Calculated properties

Crystal; Symmetry; Functional; Result
intermetallic Mg5PtIn; P4/mmm; r2SCAN meta-GGA; "electrons per atom (filled shells, Pt 5d) 9.5; band centre from the Fermi level (filled shells, Pt 5d) -3.40 eV; electrons per atom (filled shells, In 5s) 1.7; band centre from the Fermi level (filled shells, In 5s) -5.59 eV; electrons per atom (filled shells, In 5p) 3.8; band centre from the Fermi level (filled shells, In 5p) -2.20 eV"
intermetallic LaPt3Al5; Pnma; r2SCAN meta-GGA; "electrons per atom (filled shells, Al 3p) 2.1; band centre from the Fermi level (filled shells, Al 3p) -3.88 eV"
intermetallic HfZnIn2; P4/mmm; r2SCAN meta-GGA; "electrons per atom (filled shells, In 5p) 2.4; band centre from the Fermi level (filled shells, In 5p) -3.95 eV"
Ba2CdSbP; P2_1/m; r2SCAN+rVV10; "electrons per atom (filled shells, Sb 5p) 4.7; band centre from the valence band top (filled shells, Sb 5p) -1.64 eV; electrons per atom (filled shells, P 3p) 4.9; band centre from the valence band top (filled shells, P 3p) -1.40 eV"
LaZrNi10; Pmmm; r2SCAN meta-GGA; "electrons per atom (filled shells, La 5d) 2.6; band centre from the Fermi level (filled shells, La 5d) -2.88 eV; electrons per atom (filled shells, La 4f) 0.3; band centre from the Fermi level (filled shells, La 4f) -1.87 eV; electrons per atom (filled shells, Zr 4d) 3.0; band centre from the Fermi level (filled shells, Zr 4d) -2.87 eV"
intermetallic TiTaWIr; F-43m; r2SCAN meta-GGA; "electrons per atom (filled shells, Ir 5d) 7.8; band centre from the Fermi level (filled shells, Ir 5d) -4.04 eV"
intermetallic YZr3Fe8; R3m; r2SCAN meta-GGA; "electrons per atom (filled shells, Y 4d) 2.5; band centre from the Fermi level (filled shells, Y 4d) -2.24 eV; electrons per atom (filled shells, Zr 4d) 3.1; band centre from the Fermi level (filled shells, Zr 4d) -2.25 eV; electrons per atom (filled shells, Fe 3d) 6.7; band centre from the Fermi level (filled shells, Fe 3d) -2.48 eV"
CaMn5O7 (calcium manganese oxide); Cmcm; r2SCAN+U; "electrons per atom (filled shells, Mn 3d) 5.1; band centre from the Fermi level (filled shells, Mn 3d) -3.65 eV; electrons per atom (filled shells, O 2p) 5.2; band centre from the Fermi level (filled shells, O 2p) -4.18 eV"
Li6CaCl8; Fm-3m; r2SCAN meta-GGA; "electrons per atom (filled shells, Cl 3p) 5.7; band centre from the valence band top (filled shells, Cl 3p) -1.17 eV"
C10H16CoN2O4S4; P2_1/c; r2SCAN+rVV10; "electrons per atom (filled shells, C 2p) 2.7; band centre from the valence band top (filled shells, C 2p) -6.03 eV; electrons per atom (filled shells, O 2p) 4.6; band centre from the valence band top (filled shells, O 2p) -4.91 eV; electrons per atom (filled shells, S 3p) 4.0; band centre from the valence band top (filled shells, S 3p) -3.59 eV"
LiCdIn2Br5 (lithium cadmium indium bromide); Cmc2_1; r2SCAN+rVV10; "electrons per atom (filled shells, Cd 4d) 10; band centre from the valence band top (filled shells, Cd 4d) -8.74 eV; electrons per atom (filled shells, In 5s) 1.9; band centre from the valence band top (filled shells, In 5s) -2.75 eV; electrons per atom (filled shells, In 5p) 0.9; electrons per atom (filled shells, Br 4p) 5.5"
ScInSnI6 (scandium indium tin iodide); P312; r2SCAN+rVV10; "electrons per atom (filled shells, Sc 3d) 1.6; electrons per atom (filled shells, In 5s) 1.9; band centre from the valence band top (filled shells, In 5s) -2.93 eV; electrons per atom (filled shells, In 5p) 1.0; electrons per atom (filled shells, Sn 5s) 2.0; band centre from the valence band top (filled shells, Sn 5s) -5.58 eV"
Ba5Ru2O9Cl2; P6_3/mmc; r2SCAN meta-GGA; "electrons per atom (filled shells, Cl 3p) 5.8; band centre from the valence band top (filled shells, Cl 3p) -3.17 eV"
GdPt2Si2 (gadolinium platinum silicide); P4/nmm; r2SCAN meta-GGA; "electrons per atom (filled shells, Gd 5d) 2.2; band centre from the Fermi level (filled shells, Gd 5d) -3.02 eV; electrons per atom (filled shells, Gd 4f) 7.1; band centre from the Fermi level (filled shells, Gd 4f) -5.46 eV; electrons per atom (filled shells, Pt 5d) 8.9; band centre from the Fermi level (filled shells, Pt 5d) -4.55 eV"
intermetallic Sr3Pd2Sn2; Pbcm; r2SCAN meta-GGA; "electrons per atom (filled shells, Pd 4d) 9.5; band centre from the Fermi level (filled shells, Pd 4d) -2.97 eV; electrons per atom (filled shells, Sn 5s) 1.6; band centre from the Fermi level (filled shells, Sn 5s) -7.27 eV; electrons per atom (filled shells, Sn 5p) 3.7; band centre from the Fermi level (filled shells, Sn 5p) -1.83 eV"
RbTlGeO3; P-1; r2SCAN meta-GGA; "electrons per atom (filled shells, Rb 4p) 5.9; band centre from the valence band top (filled shells, Rb 4p) -9.77 eV; electrons per atom (filled shells, Tl 6s) 1.7; band centre from the valence band top (filled shells, Tl 6s) -3.19 eV; electrons per atom (filled shells, Tl 6p) 0.7; band centre from the valence band top (filled shells, Tl 6p) -2.01 eV"
C14H10Co2O10; P-1; r2SCAN+rVV10; "electrons per atom (filled shells, Co 3d) 7.7; band centre from the valence band top (filled shells, Co 3d) -1.79 eV; electrons per atom (filled shells, H 1s) 0.6; band centre from the valence band top (filled shells, H 1s) -5.00 eV; electrons per atom (filled shells, C 2p) 2.4; band centre from the valence band top (filled shells, C 2p) -5.34 eV"
intermetallic HfNi4Zn; F-43m; r2SCAN meta-GGA; "electrons per atom (filled shells, Hf 5d) 3.4; band centre from the Fermi level (filled shells, Hf 5d) -3.09 eV; electrons per atom (filled shells, Ni 3d) 8.9; band centre from the Fermi level (filled shells, Ni 3d) -2.19 eV; electrons per atom (filled shells, Zn 3d) 9.9; band centre from the Fermi level (filled shells, Zn 3d) -7.58 eV"
intermetallic RuPtGaAl; F-43m; r2SCAN meta-GGA; "electrons per atom (filled shells, Ga 4p) 2.2; band centre from the Fermi level (filled shells, Ga 4p) -5.41 eV; electrons per atom (filled shells, Al 3p) 2.0; band centre from the Fermi level (filled shells, Al 3p) -5.41 eV"
intermetallic Sr4Pt3Au; Pmm2; r2SCAN meta-GGA; "electrons per atom (filled shells, Pt 5d) 9.5; band centre from the Fermi level (filled shells, Pt 5d) -2.46 eV; electrons per atom (filled shells, Au 5d) 9.8; band centre from the Fermi level (filled shells, Au 5d) -4.87 eV"
TlAg2CoF8 (thallium silver cobalt fluoride); P2/m; r2SCAN+U; "electrons per atom (filled shells, Co 3d) 6.7; band centre from the valence band top (filled shells, Co 3d) -5.60 eV; electrons per atom (filled shells, F 2p) 5.6; band centre from the valence band top (filled shells, F 2p) -4.00 eV"
AlCrSnO6 (aluminum chromium tin oxide); P4_2nm; r2SCAN+U; "electrons per atom (filled shells, Al 3p) 0.6; band centre from the Fermi level (filled shells, Al 3p) -4.48 eV; electrons per atom (filled shells, Cr 3d) 3.9; band centre from the Fermi level (filled shells, Cr 3d) -3.89 eV; electrons per atom (filled shells, Sn 5s) 0.6; band centre from the Fermi level (filled shells, Sn 5s) -7.02 eV"
Sr5Fe4MoO15 (strontium iron molybdenum oxide); C2/m; r2SCAN+U; "electrons per atom (filled shells, Fe 3d) 5.6; band centre from the valence band top (filled shells, Fe 3d) -5.74 eV; electrons per atom (filled shells, Mo 4d) 3.3; band centre from the valence band top (filled shells, Mo 4d) -5.22 eV; electrons per atom (filled shells, O 2p) 5.1; band centre from the valence band top (filled shells, O 2p) -2.73 eV"
FeBO3; P6_3/mmc; r2SCAN+U; "electrons per atom (filled shells, Fe 3d) 5.6; band centre from the valence band top (filled shells, Fe 3d) -6.56 eV; electrons per atom (filled shells, B 2p) 1.0; band centre from the valence band top (filled shells, B 2p) -5.30 eV; electrons per atom (filled shells, O 2p) 5.1; band centre from the valence band top (filled shells, O 2p) -3.66 eV"